Computed values

Calculations on ordered Si0.5Ge0.5 [No. 8] with LDA yield an enthalpy of formation of 0.01 eV atom⁻¹. Calculations on ordered Ge0.875Si0.125 [No. 156] with r2SCAN (remark: without LO-TO splitting) yield a highest phonon wavenumber at q = 0 (without LO–TO splitting) of 395 cm⁻¹. With SCAN, we obtain for AuCu3-type Tl3Y an average band velocity magnitude at E_F of 6.949 10⁵ m/s. Calculations on Sn2HfGeP4 [Cm] with LDA yield an enthalpy of formation of 0.00 eV atom⁻¹. With LDA, we obtain for B2 OsSi (remark: doubtful) a N(E) within ~0.2 eV of E_F of 0.143 states/eV per atom. Calculations on ordered Ba0.5Ca0.5TiO3 [No. 38] (-0.5% biaxial strain in the (001) plane) with LDA yield a hole effective mass (harmonic mean over directions) of 1.283 m₀. Calculations on AlY3O6 [No. 146] (-2.4% uniaxial strain along [11-20]) with PBEsol yield a cell length c of 14.29 Å, a theoretical density of 5.214 g/cm3, an average distance from each atom to its closest neighbor of 2.021 Å, a shortest Y nearest-neighbour distance of 2.150 Å, a distance from Y to its farthest first-shell neighbor of 2.389 Å and a mean strain normal to the load axis of 0.929 %. Calculations on anatase-type SnO2 [No. 141] with PBEsol (remark: doubtful) yield a hole effective mass (harmonic mean over directions) of 3.832 m₀. With PBE, we obtain for SnFeBa2O6 [No. 123] a magnetic moment of 0.37 Bohr magnetons per atom. Calculations on AgCuCl2 [P3m1] (+2.4% biaxial strain in the (0001) plane) with RPBE yield an atomic volume of 26.4 Å3/atom. With HSE06@PBE, we obtain for SnHfO4 [No. 166] (at 10 GPa) a computed band-gap energy of 4.26 eV. With PBE, we obtain for TiSiO4 [No. 5] (+0.5% biaxial strain in the (001) plane) an energy difference ΔE with respect to the unstrained lattice of 0.428 meV per atom and a ⟨σ_∥⟩ (tension positive) of 0.769 GPa. Calculations on Hf7CN6 [No. 166] with r2SCAN yield an enthalpy of formation of -1.89 eV atom⁻¹. Calculations on HfSiC2 [No. 160] with r2SCAN+rVV10 (remark: doubtful) yield a conduction-band effective mass of 0.64 m₀. With PBEsol, we obtain for ZrPdSn [F-43m] a bulk elastic modulus of 132 GPa. With PBE, we obtain for ordered Sn0.5Ge0.5Si2N4 [No. 6] (-1% biaxial strain in the (001) plane) a distance from Ge to its farthest first-shell neighbor of 1.859 Å and a lattice strain perpendicular to the (001) planes of 0.689 %.